DFT results

As2Se3 (arsenic triselenide) in Pnma, No. 62, (201)-oriented surface, top layer Se, then As3Se3, from the bulk band edges | r²SCAN+rVV10 | electron affinity: 4.5 eV
Cu4SiP8(110) in I41/a, No. 88, top layer Cu, then P, Cu and P, from the bulk band edges | r2SCAN meta-GGA | electron affinity: 4.2 eV
ZnSiO3 (zinc metasilicate) in Ibam, No. 72, (100)-oriented surface, top layer O, then Si and 2 O, from the bulk band edges | HSE06 hybrid DFT | electron affinity: 3.7 eV
Ag2InBS4(101) in I-4, No. 82, top layer S, then B, S and In, from the bulk band edges | r2SCAN meta-GGA | electron affinity: 4.5 eV
wolframite indium tantalate(010), top layer 2 O, then In, from the bulk band edges | r2SCAN meta-GGA | electron affinity: 3.0 eV
cubic SrHfO3 in Pm-3m, (210) surface, ending in HfO2 over SrO, from the bulk band edges | HSE06 hybrid DFT | electron affinity: 0.8 eV
CuTaO3(11-1) in C2/m, No. 12, top layer Cu, then O, from the bulk band edges | HSE06 hybrid DFT | electron affinity: 3.7 eV
Mg3BiSb(01-11) in P3m1, No. 156, top layer Sb, then Mg, from the bulk band edges | r²SCAN+rVV10 | electron affinity: 4.6 eV
Ba3As4(101) in Fdd2, No. 43, top layer 2 As, then 3 Ba, from the bulk band edges | r²SCAN+rVV10 | electron affinity: 3.1 eV
K2NiF4-type Rb2MgF4 in I4/mmm, (001) surface, ending in RbF over MgF2, from the bulk band edges | HSE06 hybrid DFT | electron affinity: -1.1 eV
ordered Sr0.2Ca0.8Se(31-2) in C2/m, No. 12, top layer SrCa4Se5, then SrCa4Se5, from the bulk band edges | r²SCAN+rVV10 | electron affinity: 2.4 eV
KNH2SO3 (potassium sulfamate) in Pbcm, No. 57, (100)-oriented surface, top layer K, then N, from the bulk band edges | HSE06 hybrid DFT | electron affinity: -0.2 eV